Sr₂MnZrSe₅ (space group Cmc2₁); r²SCAN+rVV10; maximum sphere-projected spin moment 4.11 μ_B; total energy of the lowest non-AM ordering minus that of the lowest AM ordering -40 meV per magnetic atom